| crystal | space group | system | theory | out-of-plane strain ε⊥ for the (001) orientation [%] |
|---|---|---|---|---|
| tetragonal Al3NAs2 | I-4m2 | (001) plane strained biaxially by +3% | DFT-r2SCAN | -3.526 |
| tetragonal RuCo2NiSi8 | P4/mmm | (001) plane strained biaxially by +3% | DFT-r2SCAN | -4.394 |
| tetragonal ScRuCo2C | P4/mmm | (001) plane strained biaxially by -2% | DFT-r2SCAN | 0.985 |
| tetragonal Zn2SnSiAs4 | I-42m | (001) plane strained biaxially by +1.6% | DFT-HSE06 | -1.517 |